Task: estimate the r²SCAN+rVV10 result for monoclinic Tl2HgCl8 (C2/m).
Answer: bulk modulus K 16 GPa

Task: estimate the LDA result for hexagonal Zr2CTe (P63/mmc).
Answer: magnetization M 0.00 μB per atom

Task: estimate the r²SCAN+rVV10 result for tetragonal Ag3Hg2In3Te8 (P-4) (anion: Te).
Answer: reaction energy for hydrolysis to H2Te 0.34 eV per H₂O

Task: estimate the r²SCAN result for akdalaite (Al5O7(OH)).
Answer: magnetization M 0.00 μB per atom

Task: estimate the r²SCAN+rVV10 result for Ga2TeSe2 (Cc).
Answer: bulk modulus K 35 GPa

Task: estimate the r²SCAN result for orthorhombic Pr2PdO4 (Cmce).
Answer: enthalpy of formation -2.76 eV atom⁻¹

Task: estimate the r²SCAN result for La2SiO5 (P21/c) (element: O).
Answer: average O 1s screening shift 1.98 eV

Task: estimate the r²SCAN+rVV10 result for tetragonal Zn2AsI (I-42d).
Answer: volume per atom 26.8 Å³ per atom